When a (10$\bar{1}$0) surface slab of Fe$_{6}$Co$_{5}$Ni (thickness ≈ 10 Å, indexed as {211} in the underlying cubic cell, Mo substituted for the outermost Fe) is calculated with DFT (PBEsol), the largest local spin magnetic moment μ$_{spin}$ is 2.808 μB.

We ran r2SCAN meta-GGA on CaMnF$_{5}$ in #15 (remark: not the ground state) and found that its largest local spin magnetic moment μ$_{spin}$ is 3.409 μB.

When KMnF$_{6}$ in #166 is calculated with DFT (PBEsol), the largest local spin magnetic moment μ$_{spin}$ is 1.866 μB.

When MgMnBi$_{2}$S$_{4}$Br$_{2}$ in #12 is calculated with r2SCAN meta-GGA (remark: not the ground state), the largest local spin magnetic moment μ$_{spin}$ is 4.474 μB.

We ran DFT (PBEsol) on TiNbF$_{6}$ in #225 (remark: doubtful: two programs disagree under PBEsol) and found that its largest local spin magnetic moment μ$_{spin}$ is 1.098 μB.

We ran DFT (PBEsol) on the (100) surface of PuRu2Si2 in I4/mmm (6.1 Å film) (remark: doubtful: the result may have an error that comes from the set-up or the analysis) and found that its largest local spin magnetic moment μ$_{spin}$ is 5.021 μB.

We ran r2SCAN+rVV10 on the (11-20) surface of SrMnF6 in R-3m (3.6 Å film) and found that its largest local spin magnetic moment μ$_{spin}$ is 2.574 μB.

We ran GAM on a two-dimensional crystal of CdMn$_{2}$Br$_{6}$ and found that its largest local spin magnetic moment μ$_{spin}$ is 4.532 μB.

When the (100) face of NiTa$_{2}$O$_{6}$ (nickel tantalate) in #136 (film 9.5 angstroms in thickness) is calculated with HLE16, the largest local spin magnetic moment μ$_{spin}$ is 1.513 μB.

We ran r2SCAN meta-GGA on neutral antisite Ag on the Cu sublattice (Ag$_{Cu}$) in AgCuAsO$_{4}$ in #82 (28 atoms per supercell) and found that its largest local spin magnetic moment μ$_{spin}$ is 0.649 μB.

We ran HSEsol on the (010) surface of Fe2Nb2O7 in C2/m (4.0 Å film) and found that its largest local spin magnetic moment μ$_{spin}$ is 3.579 μB.

We ran SCAN+rVV10 on MnN$_{4}$H$_{8}$Cl$_{2}$ (bis(hydrazine)manganese(II) chloride) in #12 and found that its largest local spin magnetic moment μ$_{spin}$ is 4.529 μB.

We ran LDA+U on a two-dimensional crystal of PuBr$_{3}$ (plutonium tribromide) in #63 (1 monolayer) and found that its largest local spin magnetic moment μ$_{spin}$ is 5.097 μB.

We ran r2SCAN+D3(BJ)-ATM on Rb2OsF2Br4 in C2/m and found that its largest local spin magnetic moment μ$_{spin}$ is 1.145 μB.

When the (10$\bar{1}$0) face of LiIrF$_{6}$ in #148 (film 4.5 angstroms in thickness) is calculated with r2SCAN meta-GGA, the largest local spin magnetic moment μ$_{spin}$ is 1.034 μB.

We ran r2SCAN meta-GGA on NpCl$_{4}$ (neptunium tetrachloride) in #141 and found that its largest local spin magnetic moment μ$_{spin}$ is 2.939 μB.

We ran mBEEF on CsKOs$_{2}$F$_{12}$ in #166 and found that its largest local spin magnetic moment μ$_{spin}$ is 2.266 μB and its alloy formation enthalpy from the R$\bar{3}$m parent compounds CsOsF$_{6}$ and KOsF$_{6}$ is 6.253 meV atom⁻¹.

We ran PBEsol+SOC on UOSe (uranium oxyselenide) in #129 and found that its largest local spin magnetic moment μ$_{spin}$ is 1.561 μB and its max. abs. orbital moment on a single atom is 2.097 μB. When it is measured, the ordered moment is 2.2 μB (tetragonal, for U, neutron diffraction).

When Be16PO15 in Cm is calculated with HLE17, the largest local spin magnetic moment μ$_{spin}$ is 0.391 μB.

When CsRbNp2Cu2S6 in Amm2 is calculated with r2SCAN meta-GGA, the largest local spin magnetic moment μ$_{spin}$ is 3.168 μB.

When the (010) face of MgMnBi$_{2}$S$_{4}$Cl$_{2}$ in #12 (film 7.7 angstroms in thickness) is calculated with DFT (PBEsol) (remark: not the ground state), the largest local spin magnetic moment μ$_{spin}$ is 4.192 μB.

We ran r2SCAN meta-GGA on Ni$_{4}$ZnO$_{5}$ in #71 (remark: not the ground state) and found that its largest local spin magnetic moment μ$_{spin}$ is 1.701 μB.

When the (100) face of RbMgMnCl$_{6}$ in #5 (film 13.0 angstroms in thickness) is calculated with DFT (PBEsol), the largest local spin magnetic moment μ$_{spin}$ is 3.562 μB.

We ran r2SCAN meta-GGA on CaNi4O8 in R-3m and found that its largest local spin magnetic moment μ$_{spin}$ is 1.685 μB.

We ran optB88-vdW+U on Mg2CuTeO6 in P1 and found that its largest local spin magnetic moment μ$_{spin}$ is 0.716 μB.

We ran r2SCAN meta-GGA on the (010) surface of SrCuCo2F8 in Cmmm (10.8 Å film) and found that its largest local spin magnetic moment μ$_{spin}$ is 2.755 μB.

We ran HLE16 on Sr3LaRuZnO8 in Amm2 and found that its largest local spin magnetic moment μ$_{spin}$ is 2.078 μB.

When Nb on the Si site (Nb$_{Si}$) in alpha-quartz silicon dioxide (1/9 substitution) is calculated with DFT-LDA (remark: doubtful: differences from other cells or methods may come from unequal k-meshes, smearings or other settings), the largest local spin magnetic moment μ$_{spin}$ is 0.628 μB.

When Cu2AlFeS4 in I-4 is calculated with HSE06 hybrid DFT, the largest local spin magnetic moment μ$_{spin}$ is 3.847 μB.

We ran DFT (PBEsol) on the (10$\bar{1}$0) face of NaTl$_{2}$CrCl$_{6}$ in #164 (film 6.0 angstroms in thickness) and found that its largest local spin magnetic moment μ$_{spin}$ is 2.719 μB.

We ran HSE06+D3(BJ) on Ga on the vanadium site (Ga$_{V}$) in MoVSe$_{2}$Te$_{2}$ in #187 (1/4 substitution) and found that its largest local spin magnetic moment μ$_{spin}$ is 1.525 μB.

When the (11$\bar{2}$0) face of SrCoSeO$_{6}$ in #149 (film 4.9 angstroms in thickness) is calculated with r2SCAN meta-GGA, the largest local spin magnetic moment μ$_{spin}$ is 1.935 μB.